Computed values

crystal, space group, case, method, remark, result
Ag2GeS2Te, Imm2, "(100) surface, 4.1 Å film", r²SCAN, -, E_vac − E_VBM 5.5 eV
Sr3MoO6, R-3, "neutral O vacancy (site 1 of 2), 40-atom cell", r²SCAN, -, calculated widest band gap in the vicinity of the Fermi level 2.469 eV; calculated E_gap (HOMO-LUMO) 0.210 eV
Fe5GaP, "P4/mmm, tetragonal", "Co substitutional on Fe (12-fold site), substituted fraction x = 1/20", GGA-PBEsol, -, ΔE_sub 0.1 eV
Cd2CuP2O8, "P-1, triclinic", "(001) slab, 13.0 Å thick layer", TM, -, max. atomic spin moment ms 0.650 μB
Co3Ni2Si5, P4/mmm, "(110) surface, 5.9 Å film", GGA-PBEsol, -, specific surface energy 1.0 J/m^2
Hf6MnZn5, "Immm, orthorhombic", "(001) slab, 20.5 Å thick layer", GGA-PBEsol, -, electronic DOS in a window of about ±0.2 eV centered on the Fermi energy 0.642 states/eV per atom
Ti2I5Br, "Amm2, orthorhombic", -, PBEsol+DMFT, -, largest long-lived d-shell local moment in the paramagnetic state 0.717 μB; largest equal-time local magnetic moment of any d shell 1.556 μB; quasi-particle mass in units of the bare band mass 1.837
Ir3PtCu4, "C2/m, monoclinic", -, PET-OMAD-S (machine-learned potential), -, ΔEf 0.1 eV atom⁻¹
SrPd3P, C2/m, "Cd substituting for Pd (12-fold site), 1 in 18", r2SCAN-L, doubtful: it includes the strain energy of another functional's geometry, ΔE_sub 0.7 eV
Au4ZnGe, "Fddd, orthorhombic", "(010) slab, 6.7 Å thick layer", vdW-DF2, -, workfunction 5.2 eV
Hf2Fe3Sn, "P6_3/mmc, hexagonal", "neutral Hf vacancy, 36-site supercell, all Δμ = 0 relative to the elemental phases", r2SCAN+rVV10, doubtful: it includes the strain energy of another functional's geometry, formation enthalpy 3.4 eV
TiNb2Ga2, "P4/mbm, tetragonal", "(101) slab, 12.4 Å thick layer", GGA-PBEsol, -, electronic DOS in a window of about ±0.2 eV centered on the Fermi energy 0.798 states/eV per atom